Computed values

InGa5P6 (P3m1), Ge substituting for Ga (Ge_Ga) (site 3 of 5), substituted fraction x = 1/15 by DFT-LDA (remark: doubtful) → total spin magnetic moment of the cell 0.200 Bohr magnetons, largest on-site spin moment 0.021 Bohr magnetons
Na6MnTe4 (P63mc), Sb substituting for Te (Sb_Te) (7-fold site), x_Sb = 12.5% by DFT (PBEsol) → total spin magnetic moment of the cell 9 Bohr magnetons, largest on-site spin moment 3.974 Bohr magnetons
PbSnSTe (R3m), neutral missing Te atom (v_Te), cell size N_atoms = 28 by PBE+rVV10L (remark: doubtful) → total spin magnetic moment of the cell 0.009 Bohr magnetons
ScInAl2O6 (R3), neutral interstitial F (F_i), cell size N_atoms = 40 by DFT (PBE) → total spin magnetic moment of the cell 1 Bohr magnetons, largest on-site spin moment 0.150 Bohr magnetons
Fe2PtPd (Cmmm), Au substituting for Pd (Au_Pd), x_Au = 12.5% by DFT-LDA (remark: doubtful: differences from other cells or methods may come from unequal k-meshes, smearings or other settings) → total spin magnetic moment of the cell 51.56 Bohr magnetons, largest on-site spin moment 2.830 Bohr magnetons
pyrargyrite (silver thioantimonite), Ti substituting for Sb (Ti_Sb), substituted fraction x = 1/4 by DFT-LDA → total spin magnetic moment of the cell 1 Bohr magnetons, largest on-site spin moment 0.562 Bohr magnetons
ordered CdSe0.5Te0.5 (R3m), vanadium substituting for Cd (next to 3 Se and 1 Te), substituted fraction x = 1/14 by PBE0 → total spin magnetic moment of the cell 3 Bohr magnetons, largest on-site spin moment 2.072 Bohr magnetons
Sn2GeSiO8 (Cmmm), Bi substituting for Sn (Bi_Sn), substituted fraction x = 1/4 by RPBE (remark: doubtful) → total spin magnetic moment of the cell 0.120 Bohr magnetons, largest on-site spin moment 0.026 Bohr magnetons
ordered AlSe0.75S0.25 (P3m1), Zn substituting for Al (Zn_Al) (site 2 of 4), substituted fraction x = 1/16 by PBE0 (remark: doubtful) → total spin magnetic moment of the cell 0.500 Bohr magnetons, largest on-site spin moment 0.049 Bohr magnetons
SnSi3C4 (P3m1), neutral Sn vacancy, under -1.5% of biaxial strain in the (0001) plane (on the ordered crystal's own axes), 32-atom cell by r2SCAN meta-GGA (remark: doubtful: the moment doesn't fit the electron count, so bands are partly filled on this k-mesh) → total spin magnetic moment of the cell 1.068 Bohr magnetons, largest on-site spin moment 0.417 Bohr magnetons
B1 cesium chloride, Se substituting for Cl (Se_Cl), substituted fraction x = 1/16 by DFT (PBEsol) → total spin magnetic moment of the cell 1 Bohr magnetons, largest on-site spin moment 0.348 Bohr magnetons
spinel tin nitride, neutral missing Sn atom (v_Sn) (6-fold site), cell size N_atoms = 28 by vdW-DF-C09 → total spin magnetic moment of the cell 4 Bohr magnetons, largest on-site spin moment 0.531 Bohr magnetons